First-principles data

HfTe4 in #124
functional: r²SCAN+rVV10
magnetic moment per atom: 0.00 μB per atom